| crystal | space group | case | method | remark | result |
|---|---|---|---|---|---|
| hexagonal Ti2PBi | P6_3/mmc, hexagonal | C_P, sublattice concentration 1/8 | r2SCAN+SOC | - | N(E) within ~0.4 eV of EF 0.584 states/eV per atom |
| tetragonal MnCu2Ga | P4/mmm, tetragonal | - | r²SCAN | - | N(E) within ~0.4 eV of EF 0.364 states/eV per atom; largest atomic spin magnetic moment 3.635 μB |
| tetragonal NbRh2Zn | I4/mmm, tetragonal | - | SG4 | - | N(E) within ~0.4 eV of EF 0.390 states/eV per atom |
| D019 Ti3In | P6_3/mmc, hexagonal | Au_In, sublattice concentration 1/6 | r²SCAN | - | N(E) within ~0.4 eV of EF 1.191 states/eV per atom |
| cubic CaRh3O4 | Pm-3n, cubic | F_O, sublattice concentration 1/16 | GGA-PBEsol | - | N(E) within ~0.4 eV of EF 0.804 states/eV per atom |
| L10 NiFe | P4/mmm, tetragonal | Pd_Ni, sublattice concentration 1/16 | GGA-PBEsol | - | N(E) within ~0.4 eV of EF 0.819 states/eV per atom; spin polarisation near the Fermi level -24.81 %; total magnetization of the cell 50.84 μB; largest atomic spin magnetic moment 2.626 μB |
| monoclinic AgBi2F8 | C2/m, monoclinic | neutral V_Bi, 33 atoms per supercell | AM05 | doubtful: the average over energy may be far from the value at the Fermi level itself, and can even change the other way | N(E) within ~0.4 eV of EF 0.209 states/eV per atom |
| tetragonal MgSc14Hf | P4/mmm, tetragonal | neutral Sc_i, 32 atoms per supercell | r²SCAN | - | N(E) within ~0.4 eV of EF 1.421 states/eV per atom |
| NbPd12Sn3 | P4/mmm | - | rSCAN | - | N(E) within ~0.4 eV of EF 0.357 states/eV per atom |
| ZrVAg | P4/nmm | Nb substituting for V, 1 in 8 | GGA-PBEsol | - | N(E) within ~0.4 eV of EF 0.900 states/eV per atom |
| hexagonal Hf2Cr3Ir | P6_3/mmc, hexagonal | neutral V_Ir, 36 atoms per supercell | r2SCAN+rVV10 | - | N(E) within ~0.4 eV of EF 0.927 states/eV per atom |
| hexagonal NbSe2 | P6_3/mmc, hexagonal | Sb_Se (site 2 of 2), sublattice concentration 1/32 | BEEF-vdW | - | N(E) within ~0.4 eV of EF 0.649 states/eV per atom |
| Hf6GaSb2 | P-62m | - | r2SCAN+rVV10 | - | N(E) within ~0.4 eV of EF 0.344 states/eV per atom |
| RhCu4Ag4 | I4/mmm | - | DFT-LDA | - | N(E) within ~0.4 eV of EF 0.471 states/eV per atom |
| cubic ZrNi4Ga | F-43m, cubic | neutral Zr_Ni, 24 atoms per supercell | SCAN | - | N(E) within ~0.4 eV of EF 0.672 states/eV per atom |
| Mn2Au10AlIn | I4/mmm | - | GGA-PBEsol | - | N(E) within ~0.4 eV of EF 0.453 states/eV per atom; spin polarisation near the Fermi level -31.54 %; largest atomic spin magnetic moment 4.039 μB; atomic orbital magnetic moment (most magnetic element) -0.019 μB |
| tetragonal Nb5Te4 | I4/m, tetragonal | Zn_Nb (12-fold site), sublattice concentration 1/25 | DFT-LDA | - | N(E) within ~0.4 eV of EF 0.509 states/eV per atom |
| tetragonal ZnGa3Al12 | P4/mmm, tetragonal | neutral V_Ga (site 2 of 2), 32 atoms per supercell | SOGGA | - | N(E) within ~0.4 eV of EF 0.406 states/eV per atom |
| hexagonal Ta2RuCo3 | P6_3/mmc, hexagonal | neutral V_Ru, 36 atoms per supercell | r²SCAN | - | N(E) within ~0.4 eV of EF 1.070 states/eV per atom; spin polarisation near the Fermi level -12.60 %; total magnetization of the cell 26.51 μB; largest atomic spin magnetic moment 1.755 μB |
| Hf6RuAl2 | P-62m | neutral Ru-on-Hf antisite (13-fold site), 27-atom cell | r²SCAN | - | N(E) within ~0.4 eV of EF 0.836 states/eV per atom |
| Li3AlCu12 | Im-3m | - | AM05 | - | N(E) within ~0.4 eV of EF 0.309 states/eV per atom |
| VMo5Ge2 | P-4m2 | - | BEEF-vdW | - | N(E) within ~0.4 eV of EF 0.523 states/eV per atom |
| orthorhombic La4Pt3Au | Pmm2, orthorhombic | neutral Au_i, 32 atoms per supercell | GGA-PBEsol | - | N(E) within ~0.4 eV of EF 0.706 states/eV per atom |
| orthorhombic Sc5ZrRh6 | Cmmm, orthorhombic | - | HSE | - | N(E) within ~0.4 eV of EF 0.346 states/eV per atom |